Simulation summary

Au3Sb in No. 25
functional: PBEsol
density of states within about 0.2 eV of the Fermi energy: 0.317 states/eV per atom
average vF: 8.191 10⁵ m/s

AlCd3 in No. 123
functional: LDA
average volume per atom: 19.6 Å³ per atom

rock salt InN
functional: BLYP
bulk modulus K: 125 GPa
experiment: bulk modulus 163 GPa (rock-salt, high-pressure phase, zero-pressure value, energy-dispersive XRD)

As3GaIn2 in No. 8, Cm order
functional: PBEsol+D3(BJ)
average volume per atom: 25.9 Å³ per atom

Mg5Zn2Se7 in Immm
functional: r²SCAN
E_f: -1.18 eV atom⁻¹

Ga4P2AsSb in Pmm2, +2% biaxial strain in the (100) plane
functional: r²SCAN0
calculated band-gap energy: 1.56 eV

collapsed tetragonal CaFe2As2 in I4/mmm, -0.8% biaxial strain in the (110) plane
functional: PET-OMat-S (machine-learned potential)
remark: without LO-TO splitting
highest optical phonon frequency at Γ: 315 cm⁻¹

Al2As2GaP in No. 119, at 2 GPa
functional: TPSS
electron band mass: 0.33 m₀

Al5BN8Y2 in No. 156, at 6 GPa
functional: PBE
electron band mass: 0.37 m₀

BiIW in No. 187, at 2 GPa
functional: rev-vdW-DF2
average volume per atom: 24.5 Å³ per atom

GaSeTeTl in No. 69, -0.8% uniaxial strain along [100]
functional: PBEsol
elastic strain energy: 0.418 meV/atom
σ_uniaxial (tensile > 0): -0.570 GPa

BiNa2O6Sb in No. 146, -0.5% biaxial strain in the (0001) plane
functional: SCAN
elastic strain energy: 0.637 meV/atom
mean biaxial stress (tension positive): -1.406 GPa

F6K2MgSn in No. 12
functional: r²SCAN+rVV10
calculated lowest direct band-gap energy E_dir: 2.784 eV

HfNb in No. 221
functional: PBE
density: 11.32 g/cm^3
mean NN distance: 2.957 angstrom
a: 3.415 angstrom
shortest interatomic distance involving Nb: 2.957 angstrom

Al2B6Cu in No. 12
functional: optB88-vdW
density of states within about 0.2 eV of the Fermi energy: 0.174 states/eV per atom

BiO6Pb2Ta in No. 38
functional: WC
remark: doubtful: it includes the strain energy of another functional's geometry
E_f: -1.71 eV atom⁻¹

Cd3In2O8Sn in No. 8, +0.8% biaxial strain in the (010) plane
functional: PBEsol
average volume per atom: 14.4 Å³ per atom

AsTa in No. 186
functional: PBE
density of states within about 0.2 eV of the Fermi energy: 1.173 states/eV per atom
average vF: 4.010 10⁵ m/s
relative energy vs. the I41md polymorph: 736.0 meV/atom

WPb2 in P6422, on the lattice of WSn2
functional: r²SCAN
bulk modulus K: 195 GPa

Al3In in Pm-3m
functional: MACE-MPA-0 (machine-learned potential)
average volume per atom: 18.8 Å³ per atom

AsGa3PSb in No. 44
functional: PBE
average volume per atom: 24.7 Å³ per atom

BaHfNbO6Sr in No. 216
functional: PBEsol
average volume per atom: 13.6 Å³ per atom

ordered Ta0.5Nb0.5As0.5P0.5 in No. 44, -2.4% biaxial strain in the (010) plane
functional: PBE
density of states within about 0.2 eV of the Fermi energy: 0.142 states/eV per atom
elastic strain energy: 16.52 meV/atom
mean biaxial stress (tension positive): -6.810 GPa

orthorhombic NiGe in Pnma, +1.5% biaxial strain in the (001) plane
functional: PBE
density of states within about 0.2 eV of the Fermi energy: 0.297 states/eV per atom
elastic strain energy: 4.263 meV/atom
mean biaxial stress (tension positive): 3.268 GPa

Pt2GeSi in Pmc21
functional: MACE-MPA-0 (machine-learned potential)
wavenumber of the lowest-lying optical phonon at the Brillouin zone centre (negative if imaginary): 16.69 cm⁻¹

AgCuS in No. 62, +1.5% uniaxial strain along [010]
functional: WC
remark: doubtful
electron band mass: 0.49 m₀

AlCuOSe in No. 25
functional: PBE+D3(BJ)
average volume per atom: 18.4 Å³ per atom

CGe3Si2 in No. 156
functional: PBE
average volume per atom: 18.9 Å³ per atom

S2W in No. 186
functional: LDA
density of states within about 0.2 eV of the Fermi energy: 0.356 states/eV per atom

HfPtS2Se2 in P2/m
functional: PBE+D3(BJ)
⟨dNN⟩ (Hf site, 6-fold coordination): 2.615 angstrom

LuNi6Zn6 in No. 191
functional: PBE
average volume per atom: 13.5 Å³ per atom

Al8EuSr in No. 65
functional: PBE
a: 6.224 angstrom
cell parameter along the b axis: 11.23 angstrom
c-axis length: 6.223 angstrom
density: 3.477 g/cm^3
mean NN distance: 2.773 angstrom
d_min(Eu–first shell): 3.368 angstrom